We ran r2SCAN meta-GGA on RaBAsO5 (P3121) and found that its distance between the nearest boron and oxygen atoms is 1.45 angstrom, its distance between the nearest arsenic and oxygen atoms is 1.65 angstrom and its distance between the nearest radium and oxygen atoms is 2.74 angstrom.
We ran r2SCAN meta-GGA on CrNi2B4 (Immm) and found that its smallest boron–boron separation d_min is 1.72 angstrom, its distance between the nearest nickel and boron atoms is 2.08 angstrom and its distance between the nearest chromium and boron atoms is 2.27 angstrom.
We ran r2SCAN meta-GGA on Au2CuGa (P4/mmm) and found that its distance between the nearest gold and copper atoms is 2.73 angstrom and its distance between the nearest gold and gallium atoms is 2.73 angstrom.
We ran r2SCAN meta-GGA on KInTi2O6 (C2/c) and found that its distance between the nearest titanium and oxygen atoms is 1.77 angstrom, its distance between the nearest indium and oxygen atoms is 2.14 angstrom and its distance between the nearest potassium and oxygen atoms is 2.72 angstrom.
We ran r2SCAN meta-GGA on Y5Pd4In (P4/mmm) and found that its distance between the nearest yttrium and palladium atoms is 3.01 angstrom and its distance between the nearest yttrium and indium atoms is 3.27 angstrom.
We ran r2SCAN meta-GGA on Zr3Ag4Zn2 (Cccm) and found that its smallest zinc–zinc separation d_min is 2.59 angstrom, its distance between the nearest silver and zinc atoms is 2.67 angstrom and its smallest zirconium–zirconium separation d_min is 2.82 angstrom.
We ran r²SCAN+U on RbRa2Fe2F9 (P1) and found that its distance between the nearest iron and fluorine atoms is 1.96 angstrom, its distance between the nearest radium and fluorine atoms is 2.72 angstrom and its distance between the nearest rubidium and fluorine atoms is 2.85 angstrom.
We ran r2SCAN meta-GGA on Fe5GaP (P4/mmm) and found that its distance between the nearest iron and phosphorus atoms is 2.31 angstrom and its distance between the nearest iron and gallium atoms is 2.57 angstrom.
We ran r²SCAN+U on Na2FeH2F8 (C2/m) and found that its distance between the nearest hydrogen and fluorine atoms is 0.98 angstrom, its distance between the nearest iron and fluorine atoms is 1.79 angstrom and its distance between the nearest sodium and fluorine atoms is 2.33 angstrom.
When MgCuAu2 (P4/mmm) is calculated with r2SCAN meta-GGA, the distance between the nearest copper and gold atoms is 2.77 angstrom and the distance between the nearest magnesium and gold atoms is 2.77 angstrom.
When La6Ni2Ge (Immm) is calculated with r2SCAN meta-GGA, the smallest nickel–nickel separation d_min is 2.65 angstrom, the distance between the nearest lanthanum and nickel atoms is 2.84 angstrom and the distance between the nearest lanthanum and germanium atoms is 3.08 angstrom.
We ran r2SCAN meta-GGA on MnNi3Rh4 (Pmma) and found that its distance between the nearest nickel and rhodium atoms is 2.54 angstrom and its distance between the nearest manganese and rhodium atoms is 2.60 angstrom.
When TiMnPt14 (P4/mmm) is calculated with r2SCAN meta-GGA, the smallest platinum–platinum separation d_min is 2.74 angstrom, the distance between the nearest titanium and platinum atoms is 2.74 angstrom and the distance between the nearest manganese and platinum atoms is 2.75 angstrom.
We ran r2SCAN meta-GGA on Li2YZrF8 (I-4) and found that its distance between the nearest lithium and fluorine atoms is 1.88 angstrom, its distance between the nearest zirconium and fluorine atoms is 2.21 angstrom and its distance between the nearest yttrium and fluorine atoms is 2.26 angstrom.
When CeRhSe3 (Pnma) is calculated with r2SCAN meta-GGA, the distance between the nearest rhodium and selenium atoms is 2.47 angstrom and the distance between the nearest cerium and selenium atoms is 3.06 angstrom.
We ran r2SCAN meta-GGA on IrPd3Al4 (R3) and found that its distance between the nearest iridium and aluminum atoms is 2.49 angstrom and its distance between the nearest palladium and aluminum atoms is 2.55 angstrom.